Computed values

When B2 CoAl [No. 221] is calculated with DFT-LDA, the density of states within about 0.4 eV of the Fermi level is 0.433 states/eV per atom.
When oxygen on the carbon site (OC) in rhombohedral C1 Mo3 P2 [No. 155] (1 in 4) is calculated with DFT (PBE), the density of states within about 0.4 eV of the Fermi level is 0.535 states/eV per atom.
We ran DFT (PBEsol) on ThCr2Si2-type LaCo2P2 [No. 139] and found that its density of states within about 0.4 eV of the Fermi level is 0.782 states/eV per atom.
When AlB2-type HfB2 [P6/mmm] is calculated with rSCAN, the density of states within about 0.4 eV of the Fermi level is 0.090 states/eV per atom.
When milotaite (PdSbSe) is calculated with DFT (PBEsol), the density of states within about 0.4 eV of the Fermi level is 0.394 states/eV per atom.
When a neutral interstitial oxygen atom (O_{i}) in rhombohedral C2 Nb1 Sc1 [No. 166] (28-atom cell) is calculated with r2SCAN meta-GGA, the density of states within about 0.4 eV of the Fermi level is 0.178 states/eV per atom.
We ran DFT-LDA on Ta substituting for Nb in TiNbCuAl5 [P4/mmm] (1 in 4) and found that its density of states within about 0.4 eV of the Fermi level is 0.692 states/eV per atom.
When a neutral magnesium vacancy (VMg) (site 3 of 3) in rhombohedral Mg5 S4 Te1 [No. 166] (30-atom cell) is calculated with DFT (PBE), the density of states within about 0.4 eV of the Fermi level is 0.164 states/eV per atom.
We ran r2SCAN meta-GGA on gallium on the silicon site (GaSi) in rhombohedral C2 Si1 W1 [No. 160] (1 in 7) and found that its density of states within about 0.4 eV of the Fermi level is 0.337 states/eV per atom.
We ran LDA (VWN) on a neutral silver vacancy (VAg) in rhombohedral Ag1 Al1 [No. 166] (32-atom cell) and found that its density of states within about 0.4 eV of the Fermi level is 0.354 states/eV per atom.
We ran DFT (PBE) on a neutral molybdenum-on-gallium antisite (MoGa) in cubic Ga1 Mo6 Sb1 [No. 200] (32-atom cell) and found that its density of states within about 0.4 eV of the Fermi level is 0.647 states/eV per atom.
We ran DFT (PBEsol) on Y substituting for Hf (4-fold site) in Hf3Ge2 [P4/mbm] (1 in 18) and found that its density of states within about 0.4 eV of the Fermi level is 0.653 states/eV per atom.
We ran rev-vdW-DF2 on a neutral iodine vacancy (VI) in CdI2-type FeI2 (24-atom cell) and found that its density of states within about 0.4 eV of the Fermi level is 0.821 states/eV per atom, its spin polarisation near the Fermi level is -26.04 %, its net spin moment of the cell is 0.749 μB and its largest spin moment on one atom is 3.343 μB.
We ran DFT (PBE) on Se substituting for C (site 3 of 3) in Zr4MoC5 [R-3m] (20% Se) and found that its density of states within about 0.4 eV of the Fermi level is 0.459 states/eV per atom.
We ran vdW-DF-C09 on palladium on the copper site (PdCu) in rhombohedral Co1 Cu1 Si4 [No. 166] (1 in 4) and found that its density of states within about 0.4 eV of the Fermi level is 0.288 states/eV per atom.
When boron on the carbon site (BC) (site 1 of 3) in trigonal Al1 C2 Nb4 Ru1 [No. 164] (25% B) is calculated with rSCAN (remark: doubtful: the average over energy may be far from the value at the Fermi level itself, and can even change the other way), the density of states within about 0.4 eV of the Fermi level is 0.467 states/eV per atom.
We ran DFT (PBEsol) on Si5Ge2Sn3 [Cm] and found that its density of states within about 0.4 eV of the Fermi level is 0.100 states/eV per atom.
When monoclinic Ge8 Mo1 Ni1 Ti1 W1 [No. 6] is calculated with LAK, the density of states within about 0.4 eV of the Fermi level is 0.308 states/eV per atom.
We ran LAK on phosphorus on the carbon site (PC) in tetragonal C1 Si3 [No. 115] (1 in 8) and found that its density of states within about 0.4 eV of the Fermi level is 0.081 states/eV per atom.
When a neutral interstitial fluorine atom (F_{i}) in hexagonal Se2 Te2 Ti1 W1 [No. 187] (24-atom cell) is calculated with r2SCAN+rVV10, the density of states within about 0.4 eV of the Fermi level is 0.418 states/eV per atom.
When indium on the magnesium site (InMg) (next to 10 Mg and 2 Sb) in orthorhombic Cu1 Mg6 Sb1 [No. 38] (4.17% In) is calculated with DFT-LDA, the density of states within about 0.4 eV of the Fermi level is 0.355 states/eV per atom.
When a neutral ruthenium-on-nickel antisite (RuNi) in cubic Al2 Ni1 Ru1 [No. 225] (32-atom cell) is calculated with DFT (PBE), the density of states within about 0.4 eV of the Fermi level is 0.274 states/eV per atom.
When a neutral niobium vacancy (VNb) in A15 Nb3Ge (32-atom cell) is calculated with DFT (PBE) (remark: doubtful: the average over energy may be far from the value at the Fermi level itself, and can even change the other way), the density of states within about 0.4 eV of the Fermi level is 0.925 states/eV per atom.
We ran r2SCAN meta-GGA on orthorhombic As4 Fe3 Na4 Zn1 [No. 25] and found that its density of states within about 0.4 eV of the Fermi level is 0.370 states/eV per atom, its spin polarisation near the Fermi level is -36.94 % and its largest spin moment on one atom is 3.155 μB.